Calculated properties

Q: What does r2SCAN ΔSCF on r2SCAN+rVV10 geometries give for an N atom (in C6H19N2Si, which has no bond to the surface; bonded to 2 C and Si) of reacted SiMe2(NMe2)2 (turned into C6H19N2Si (with H from the slab, with no bond to the surface)) on Ru(0001) surface with a monolayer of hydrogen adsorbed at fcc hollow sites (adsorbed at a surface density of 0.99 × 10¹⁴ per cm²) (remark: its lab check passed, but had no case like this; other products may be lower; the hole is probably overscreened in this small cell; a charge-transfer final state, so the main line may lie higher)?
A: The Fermi-referenced N 1s XPS binding energy calibrated to a single measured peak is 400.41 eV.

Q: What does r2SCAN-D4//ωB97X-D3(BJ) give for the vapor-phase elimination of atomic O from IrOF to give IrF (remark: not checked against measurements; includes a large, rough spin-orbit shift)?
A: The BDE at 0 K is 6.05 eV.

Task: estimate the HSE06 (partly with r2SCAN force constants) + T-matrix and Boltzmann transport result for Mgᵢ in cubic indium oxide (net charge +2 per defect, number density 1 x 10^20/cm^3, scattering by free charge carriers excluded) (remark: the same calculation in r2SCAN missed its lab check on dopants that give free carriers; the defect's scattering is probably a little low).
Answer: κ_ph at T = 200 K 17.3 W/m-K, κ_ph at T = 400 K 8.26 W/m-K and κ_ph at T = 600 K 5.74 W/m-K

Q: What does r2SCAN meta-GGA give for off-center C on W's site in W5Si3 (I4/mcm) (the 4b W site) (remark: not checked against measurements; may not be converged with the cell's size)?
A: The formation energy above that of the most favorable C site, at the W-rich extreme where the formation energy of a native defect falls to zero is 1.12 eV, the formation energy above that of the most favorable C site, at the Si-rich extreme where the formation energy of a native defect falls to zero is 0.00 eV and the defect formation energy relative to the lowest-energy C site, with chemical potentials halfway between their extremes is 0.18 eV.

Task: estimate the HSE06 on r2SCAN geometries result for SnO2 (P42/mnm) with As on 4.17% of the Sn sites (1.1×10²¹ cm⁻³) (periodic array of neutral dopants, at the undoped r2SCAN lattice, no spin-orbit coupling) (remark: this method missed its lab check).
Answer: Drude effective mass in the c direction of the dopant-free host with the same number of electrons in rigid bands 0.338 m_0 and conductivity effective mass perpendicular to c (pristine host, rigid-band model, same electron density) 0.416 m_0

Q: What does RPBE//r2SCAN+rVV10 give for the etch step (*N)2(*NH)SiF + SF4(g) → (*N)2SiF2 + *NH(SF3) (SF4 breaking the Si-N back bond (to *NH)) on β-Si3N4(0001) with 6.0 NH2 and 6.0 NH per nm² (1.50 nm² cell) (remark: not checked against measurements)?
A: The ΔE_rxn (separated reactants → product) is 5.06 eV.

Task: estimate the r2SCAN + transition-state theory result for interstitial H in amorphous Ga2O3 (180-atom sample no. 3) (remark: a learned potential made the glass; the activation energy is too high, to judge by measurements).
Answer: log10(D [cm²/s]) (q = +1, T = 100 °C) -17.6, log10(D [cm²/s]) (q = +1, T = 200 °C) -14.1, log10(D [cm²/s]) (q = +1, T = 300 °C) -11.9 and log10(D [cm²/s]) (q = +1, T = 400 °C) -10.4

Task: estimate the r2SCAN + transition-state theory with r2SCAN vibrations result for the vacancy left by removing one Si atom from the Ir/Si-terminated (010) surface of MnP-type IrSi (bulk-terminated surface) (remark: this method missed its lab check on pure metals' adatoms; the perfect crystal would probably distort at 0 K; a lower path may exist; this ideal face wouldn't be stable in equilibrium; the crystal distorts easily, so it may depend on the cell).
Answer: log10 of the single-defect diffusivity in the [100] direction in cm² s⁻¹ at 300 °C -13.1

Task: estimate the RPBE result for Sn on the Ti site at the (011) twin boundary in C54 TiSi₂ (1 solute atom per 1.13 nm², axes chosen with a < b < c) (remark: not checked against measurements; the fracture surfaces are metastable).
Answer: Rice-Wang change in cleavage work per impurity atom (negative when embrittling), impurity at its minimum-energy site on either cleaved surface -3.00 eV

Q: What does LAK with a full core hole on r2SCAN geometries give for an O atom (neighbours Zn at 1.97 Å (which has 4 O), Zn at 1.97 Å (4 O), Zn at 2.05 Å (4 O), In at 2.20 Å (6 O)) in a-InGaZnO₄ cooled at a rate of 270 × 10¹² K/s (defect-free quenched configuration #4, spectral broadening 1 eV, measured ZnO peak used as the energy calibration standard) (remark: such values missed their lab check; a learned potential made the glass)?
A: The leading-edge position of the O K-edge XAS at σ_abs = 0.25 Mb is 531.89 eV, the center of mass of the O K-edge XAS spectrum between 528 and 548 eV is 538.45 eV, the O K-edge XAS peak position (1st of 3 peaks) is 534.5 eV, the position of the 2nd of 3 oxygen K-edge absorption peaks is 537.0 eV and the oxygen K-edge NEXAFS peak position (3rd peak out of 3) is 546.4 eV.

Task: estimate the PBEsol + Boltzmann transport with a constant relaxation time result for alpha-titanium (cell and coordinates from the r²SCAN meta-GGA) (remark: the same calculation in r2SCAN missed its lab check on Hall coefficients for a constant mean free path; the lattice has imaginary phonons at 295 K in one or more functionals).
Answer: ordinary Hall effect (OHE) coefficient in a weak a-axis magnetic field at 295 K (negative for electrons) -1.15 ×10⁻¹⁰ m³/C, initial slope dρ_H/dB of the ordinary Hall resistivity at 295 K for B ∥ c (negative if electron-like) 1.71 ×10⁻¹⁰ m³/C and orientation-averaged normal Hall coefficient at 295 K (low field, negative for n-type conduction) -0.201 ×10⁻¹⁰ m³/C

Q: What does transition-state theory on rev-vdW-DF2//r2SCAN+rVV10 give for dimethylbis(methylcyclopentadienyl)hafnium adsorbed on a full inhibitor layer of acetic acid (bound by AcOH + OH* → C2H3O2* + H2O; 3.4 per nm²) on amorphous SiO₂ surface with an OH density of 4.1 nm⁻² (slab cell with a surface area of 1.45 nm²) (remark: not checked against measurements; one patch of a glass that a learned potential made; the slab has a lower form; with estimated vibrations)?
A: The Arrhenius parameter E_a of molecular desorption at 250 °C is 0.68 eV, the log10 of the first-order rate constant for molecular desorption in s⁻¹ at 150 °C is 10.2, the log10 of the first-order rate constant for molecular desorption in s⁻¹ at 250 °C is 11.8 and the log10 of the first-order rate constant for molecular desorption in s⁻¹ at 350 °C is 12.8.

Task: estimate the r2SCAN-D4/SMD//B3LYP-D4 result for the rupture of the Si–F bond on acid (H₃O⁺) hydrolysis of Si(OH)₂F-F in water (associative pathway, 3 additional explicit waters, etchant concentration 1 mol/L) (remark: this method missed its lab check; the change with temperature is unreliable; probably too high, as the hydronium must stay beside the bond).
Answer: log10 of the reaction rate per bond in 1/s from the Eyring equation at 80 °C with 1 M etchant -0.9 and log10 of the reaction rate per bond in 1/s from the Eyring equation at 160 °C with 1 M etchant -0.5

Task: estimate the ωB97M-V//ωB97X-D3(BJ) result for gaseous MoOF3 (name: trifluorooxomolybdenum).
Answer: Mo 4d character of the orbital vacated on vertical ionization 66 %, F 2p character of the orbital vacated on vertical ionization 24 %, O 2p character of the orbital vacated on vertical ionization 4 %, hole-orbital weight outside the occupied free-atom shells (vertical ionization) 6 % and r.m.s. radius of the orbital that loses an electron on vertical ionisation 1.3 Å

Task: estimate the HSE06 hybrid DFT result for Ce_Hf in ferroelectric orthorhombic hafnium oxide (remark: less sure for a partly filled d or f shell; the host's gap may be too narrow; not checked against measurements).
Answer: ε(0/1-) − E_v 3.54 eV and E_c − ε(0/1-) 2.54 eV

Task: estimate the binary-encounter-Bethe (BEB) theory on Hartree-Fock orbitals with an ωB97M-V threshold result for gaseous FeCp(SiH3)(CO) (name: carbonyl(cyclopentadienyl)(silyl)iron) (remark: not checked against measurements; Hartree-Fock's electronic state may differ from DFT's).
Answer: maximum total electron-impact ionization cross section 19.7 Å² and energy of the electron-impact ionisation cross-section maximum 80 eV

Task: estimate the LAK result for orthorhombic In₄IrBa (Pmma) (r2SCAN-optimized geometry with lattice parameters b < c < a).
Answer: mean Fermi velocity v_F 6.73 ×10⁵ m/s

Task: estimate the HSE06 + Boltzmann transport with a constant relaxation time result for NiSi2 (Fm-3m) (r2SCAN structure) (remark: the same calculation in r2SCAN missed its lab check on Hall coefficients for a constant mean free path; the mean Hall coefficient's sign depends on the scattering that is assumed).
Answer: low-field Hall coefficient R_0 at T = 295 K 3.16 ×10⁻¹⁰ m³/C

Task: estimate the r2SCAN+rVV10 on r2SCAN geometries result for the recoil ejection of Cu from the surface of surface obtained by adding 13.7 H atoms per nm² to bare Cu(111) (kick along the outward normal to the Cu atom, which has 9 Cu-Cu and 3 Cu-H bonds to the surface and lies 0.79 Å below the highest atom, 0.66 nm² cell at 0 K) (remark: the same calculation in r2SCAN missed its lab check on differences between elements' cohesive energies).
Answer: neutral Cu removal energy at frozen geometry 5.50 eV

Q: What does rev-vdW-DF2 give for W in place of one Si atom 3.1 Å below the Si-terminated PtSi(011) surface (axes b < a < c, W relaxes off the site) (remark: a host atom moved far off its site)?
A: The height of W relative to the top atomic plane of the clean surface is -2.15 Å, the W displacement from the ideal lattice site is 1.14 Å, the shortest W–Si distance is 2.50 Å, the shortest W–Pt distance is 2.60 Å, the Bader charge on W is 0.73 e and the maximum host-atom displacement Δr_max is 1.37 Å.

Task: estimate the DD-PBE0 on HSE06 geometries result for Al_Si–V_C in 4H-silicon carbide (4H polytype, charge 0, spin 1/2, on the hexagonal site of C and the quasi-cubic site of Si, about Cs symmetry, nucleus: Si with 4 C at 1.88 to 1.89 Å, 6.27 Å from the atom with the most spin, mean of 2 alike) (remark: the isotropic part lacks core polarization).
Answer: isotropic HFCC of ²⁹Si -15.6 MHz and ²⁹Si dipolar hyperfine coupling T (A∥ = a_iso + 2T) -1.12 MHz

Task: estimate the rev-vdW-DF2 result for an ordered monolayer of the thiol C4H10S (R-SH → RS* + H*, R = butyl, H* on a surface anion) on bare anatase TiO2(101) (2.58 molecules per nm², 1 per cell) (remark: this kind of calculation missed its lab check; such tilts were far too large; protons moved, so the layer isn't quite the equation's product).
Answer: chain tilt angle from the surface normal 70 °

Task: estimate the collision-limit rate theory on PW6B95-D3(BJ)//ωB97X-D3(BJ) result for the gas-phase protolysis AlF3 + (CH3)2NNH2 → Al(CH3N(CH3)NH)F2 + HF (remark: the same calculation in ωB97M-V missed its lab check on rates; no saddle was found, and the real rate may be far lower; the pair may be trapped as a complex).
Answer: log10 of an upper limit on the rate constant (cm³ molecule⁻¹ s⁻¹) at 100 °C in the high-pressure limit -17.8, log10 of an upper limit on the rate constant (cm³ molecule⁻¹ s⁻¹) at 200 °C in the high-pressure limit -16.1, log10 of an upper limit on the rate constant (cm³ molecule⁻¹ s⁻¹) at 300 °C in the high-pressure limit -15.0 and log10 of an upper limit on the rate constant (cm³ molecule⁻¹ s⁻¹) at 400 °C in the high-pressure limit -14.2

Task: estimate the r2SCAN molecular dynamics result for the recoil ejection of Cl from the surface of Si(100)(2×1) with OH–Si–Si–H dimers all oriented the same way in the row, after Cl replaces 2.5 OH/nm² (outward normal impulse on the chlorine atom, bound to 1 surface silicon atom and recessed 0.16 Å from the highest atom, 1.18 nm² simulation cell at 0 K) (remark: not checked against measurements).
Answer: outward kinetic energy of escaped chlorine (estimated, 5.048 eV recoil) 0.14 eV and outward kinetic energy of escaped chlorine (estimated, 6.057 eV recoil) 1.38 eV